Calculated properties

r2SCAN gives NiC<sub>2</sub>N<sub>4</sub>H<sub>2</sub> in Pnnm, No. 58 a K/μ of 2.00, a v<sub>l</sub> of 4.81 km s⁻¹, a transverse sound velocity of 2.63 km s⁻¹, a mean sound velocity v<sub>m</sub> of 2.94 km s⁻¹, a θ<sub>D</sub> of 405 K and a minimum lattice thermal conductivity κ<sub>min</sub> of 1.2 W/(m·K).
r2SCAN predicts that MnCo<sub>3</sub>N (manganese cobalt nitride) in Pm-3m, No. 221 (remark: metallic, and in good metals electrons carry most of the heat) has a K/μ of 1.82, a v<sub>l</sub> of 6.99 km s⁻¹, a transverse sound velocity of 3.94 km s⁻¹, a mean sound velocity v<sub>m</sub> of 4.38 km s⁻¹, a θ<sub>D</sub> of 596 K and a minimum lattice thermal conductivity κ<sub>min</sub> of 1.7 W/(m·K).